Computed values

We ran r2SCAN meta-GGA on TlSr₂Cu₂AmO₇ (Pmm2, No. 25) and found that its nearest-neighbour Cu–O distance is 1.92 Å, its nearest-neighbour Tl–O distance is 2.10 Å, its nearest-neighbour Am–O distance is 2.44 Å and its nearest-neighbour Sr–O distance is 2.50 Å.

When La₅ZnSn₂ (I4/mcm, No. 140) is calculated with r2SCAN meta-GGA, the dNN(La–La) is 3.19 Å, the nearest-neighbour La–Sn distance is 3.23 Å and the nearest-neighbour La–Zn distance is 3.30 Å.

We ran r2SCAN meta-GGA on Dy₅B₂C₅ (P4/ncc, No. 130) and found that its nearest-neighbour B–C distance is 1.46 Å and its nearest-neighbour Dy–C distance is 2.41 Å.

When Sc3MgGa2 (P-3m1) is calculated with r2SCAN meta-GGA, the nearest-neighbour Sc–Ga distance is 2.83 Å and the nearest-neighbour Sc–Mg distance is 2.97 Å.

When ErNiNpO₆ (P3̄1c, No. 163) is calculated with r2SCAN+U, the nearest-neighbour Np–O distance is 2.02 Å, the nearest-neighbour Ni–O distance is 2.06 Å and the nearest-neighbour Er–O distance is 2.25 Å.

We ran r2SCAN+rVV10 on Cs₃CdBr₆ (Cmc2₁, No. 36) and found that its nearest-neighbour Cd–Br distance is 2.60 Å, its dNN(Br–Br) is 2.91 Å and its nearest-neighbour Cs–Br distance is 3.40 Å.

When CsCd₂ (Imma, No. 74) is calculated with r2SCAN meta-GGA, the dNN(Cd–Cd) is 3.04 Å and the nearest-neighbour Cs–Cd distance is 3.80 Å.

We ran r2SCAN+rVV10 on C₈H₁₃NO₂ (P2₁, No. 4) and found that its nearest-neighbour H–N distance is 1.03 Å, its nearest-neighbour C–H distance is 1.09 Å and its nearest-neighbour C–O distance is 1.21 Å.